Q: What does rev-vdW-DF2 give for Ti(CH3NCH2)(N(CH3)2)3 adsorbed on Si/Ti-terminated C54-TiSi2(131) (axes a < b < c)?
A: The minimum adsorbate–surface N–Ti distance is 2.12 Å, the r(C–H) within the adsorbate is 1.15 Å, the maximum Ti-N bond length within the adsorbate is 2.19 Å and the maximum C-N bond length within the adsorbate is 1.48 Å.

Q: What does r2SCAN+rVV10 on rev-vdW-DF2 geometries give for an ordered monolayer of the alcohol C18H38O (R-OH → RO* + ½ H2, R = octadecyl) on (111) face of bare rhodium (packing density 4.02 molecules/nm², 1 per supercell) (remark: this kind of calculation missed its lab check; such changes were mostly too negative)?
A: The overlayer-induced change in work function ΔW is -1.97 eV.